First-principles data

We ran PET-OMAD-S (machine-learned potential) on AlGaIn2Sb4 (#38) and found that its VRH shear modulus G is 23.11 GPa, its VRH Young's modulus is 59.01 GPa, its ν_H is 0.277, its Vickers hardness predicted by an empirical model is 3.489 GPa, its polycrystalline P-wave velocity is 3.745 km s⁻¹ and its S-wave velocity of the polycrystalline material is 2.080 km s⁻¹. We ran PBEsol on AlV (#166) and found that its electronic DOS in a window of about ±0.2 eV centered on the Fermi energy is 0.987 states/eV per atom, its ⟨v_F⟩ is 3.103 10⁵ m/s and its energy difference ΔE with respect to the Cmmm phase is 181.1 meV per atom.